Simulation summary

The Va_Si⁰ defect (next to 1 Mo, 5 Si and 4 W) in W₄MoSi₁₀ [Immm] (30-site supercell) was studied in r²SCAN, where its electronic DOS in a window of about ±0.4 eV centered on the Fermi energy equals 0.313 states/eV per atom.
YB₂C (100) [Pbam] (slab thickness = 13.4 Å) was studied in LDA, where its vacuum work function equals 3.32 eV.
Within v2-sregTM, the Va_Mo⁰ defect (next to 2 Mo and 6 Nb) in Nb₃Mo₅ [Im3̄m] (32-site supercell) is found to have an electronic DOS in a window of about ±0.4 eV centered on the Fermi energy of 0.680 states/eV per atom.
Within HISS, Pt₈In₂P [Cmmm] is found to have an electronic DOS in a window of about ±0.4 eV centered on the Fermi energy of 0.351 states/eV per atom.
CdMg₂ZnTe₄ [Pmm2] was studied in r²SCAN, where its effective mass of electrons equals 0.16 m0.
Within rVV10, the Al_Mn defect in MnTe₂ [Cmcm] (sublattice concentration 1/8) is found to have a substitution energy E_sub of 0.35 eV.
The Mnᵢ⁰ defect in Zr₆MnSi₂ [P31m] (27-site supercell, all Δμ = 0 relative to the elemental phases) was studied in r²SCAN, where its formation energy equals 1.80 eV.
BaSrW₂O₈ (100) [I4̄m2] (slab thickness = 11.8 Å) was studied in vdW-DF3-opt1, where its E_vac − E_CBM equals 2.89 eV.
Within r²SCAN, Ni substituting for Pt in Mg2PtPd [Cmmm] (1 in 8) is found to have a substitution energy E_sub of 1.70 eV.
Within PBEsol+DMFT, In substituting for Mg in MgLaNi2As2 [C2/m] (1 in 4) is found to have a maximum long-time d-shell magnetic moment in the paramagnetic phase of 0.070 Bohr magnetons and a largest instantaneous d-shell moment m_inst of 0.942 Bohr magnetons.
The Va_Ta⁰ defect in Ba₃SrTa₂O₉ [P6₃/m] (30-site supercell, all Δμ = 0 relative to the elemental phases) was studied in GGA-PBEsol (remark: doubtful: the cell, or its vacuum, may be too small for this result), where its formation energy equals 16.56 eV.
Within vdW-DF-cx, V substituting for Ru (site 1 of 2) in PbSnRu2O6 [R3] (1 in 6) is found to have an electronic DOS in a window of about ±0.4 eV centered on the Fermi energy of 0.546 states/eV per atom, a DOS spin polarization near EF of -25.78 %, a total spin magnetic moment of the cell of 3.901 Bohr magnetons and a largest single-site spin moment (m_max) of 0.747 Bohr magnetons.